PBE predicts that Ga substituting for In in zinc-blende InP (F-43m) (1 in 16) has an a of 5.930 Å, an avg. dopant–NN distance (4 neighbors) of 2.424 Å and a change in average atomic volume of -1.422 %.

RPBE predicts that Zn(Al) in indium aluminum sulfide InAlS3 (R32, #155) (1-in-6 replacement) has an energy of substitution of 2.04 eV.

PBE predicts that neutral V(La) in rock salt LaSe (selenium-rich, 32 atoms/cell) has an E_f of -2.13 eV.

PBEsol predicts that the (010) face of Al6P4SbAs (Cm, #8) (slab thickness = 17.9 Å) has a surface energy of 0.97 J/m^2.

PBE gives the (11-20) face of wurtzite ZnTe (P63mc, #186) (slab thickness = 6.5 Å) a ⟨dNN⟩ of 2.619 Å, an extent of the slab's atomic coordinates along the surface normal of 4.678 Å and a closest atom–atom distance of 2.597 Å.

AM05 gives the (11-20) face of Cd2NF (R-3m, #166) (slab thickness = 3.5 Å) a D(E) averaged from about 0.2 eV below to about 0.2 eV above EF of 0.361 states/eV per atom.

PBE gives neutral H(i) in zinc blende Si0.5Ge0.5 (germanium-rich, 54 atoms/cell) an E_f of 1.49 eV.

PBEsol gives the (001) face of rock salt ScS (Fm-3m, #225) (slab thickness = 10.3 Å) a surface energy of 0.65 J/m^2.